Simulation summary

Compound & Space group & System & Theory & Remark & Result \\
\hline
GeGa4Se7 & Pc & neutral selenium monovacancy (V_Se) (site 6 of 7), 48-atom cell, chemical potentials of the pure elements & r²SCAN+SOC & doubtful: it includes the strain energy of another functional's geometry & ΔEf 2.04 eV \\
Au2CuIn & I4/mmm & (100) surface, 4.2 Å film & r2SCAN & - & E_surf 0.80 J m⁻² \\
Au3Ag4 & C2/m & (100) facet, thickness t = 12.3 Å & PBEsol & - & work function 4.90 eV \\
GeAs2Te4 & R-3m & V substituting for Ge, 1 in 4 & PBE0 & - & calculated width of the largest electronic gap close to EF 0.841 eV; calculated electronic gap between occupied and empty levels 0.841 eV; cell spin magnetic moment 3 μB; maximum site-projected spin moment 2.733 μB \\
LaIrSbO & P4/nmm & (100) facet, thickness t = 10.5 Å & LDA & - & average DOS within approximately ±0.2 eV of the Fermi level 0.308 states/eV per atom \\
Ba12Al2Zn & I4/m & - & PBEsol & - & average DOS within approximately ±0.4 eV of the Fermi level 1.131 states/eV per atom; Hill-averaged shear modulus GH 8.22 GPa; Young's modulus (Voigt–Reuss–Hill average) 20.05 GPa; single-crystal elastic constant C11 17.40 GPa; single-crystal elastic constant C12 8.80 GPa; single-crystal elastic constant C13 6.67 GPa \\
InGaSe3 & C2/m & - & r²SCAN+D3(BJ) & - & a 13.23 Å; b-axis length 3.847 Å; unit-cell edge length c 10.44 Å \\
PdHg & P213 & (001) facet, thickness t = 13.0 Å & SevenNet-l3i5 (machine-learned potential) & - & E_surf 0.48 J m⁻² \\
kesterite Cu2ZnSnSe4 & I-4 & chromium-for-tin substitution (Cr_Sn), with 12.5% chromium & PBEsol & - & calculated electronic gap between occupied and empty levels 0.000 eV \\
TaW5Mo6 & Immm & (001) facet, thickness t = 20.1 Å & vdW-DF3-opt2 & doubtful & average DOS within approximately ±0.2 eV of the Fermi level 0.615 states/eV per atom \\
Hf2ZrNbN4 & Pmm2 & tantalum-for-niobium substitution (Ta_Nb), substituted fraction x = 1/4 & r2SCAN & - & average DOS within approximately ±0.4 eV of the Fermi level 0.316 states/eV per atom \\
TaPO5 & P4/nmm & neutral P vacancy, 28-atom cell, from the pure elements & HSE06 & doubtful: it includes the strain energy of another functional's geometry & ΔEf 17.35 eV \\
Ge5Si & P21 & - & GAM & doubtful: it includes the strain energy of another functional's geometry & ΔEf 0.29 eV per atom \\
MnIr2Ga & Fm-3m & iron-for-manganese substitution (Fe_Mn), substituted fraction x = 1/8 & BEEF-vdW & - & average DOS within approximately ±0.4 eV of the Fermi level 0.528 states/eV per atom; DOS spin polarization near EF 77.95 %; cell spin magnetic moment 33.23 μB; maximum site-projected spin moment 3.467 μB \\
anti-B-sesquioxide-type Mg3N2 & C2/m & (100) surface, 15.3 Å film & HISS & - & ionisation energy 4.90 eV \\
Mg4Zn3O7 & Imm2 & Cl substituting for O (site 2 of 7), 7.14% Cl & r2SCAN & - & a 3.091 Å; b-axis length 4.191 Å; unit-cell edge length c 22.33 Å; average distance from the impurity site to the 6 nearest atoms 2.584 Å; relative change in volume per atom 9.004 % \\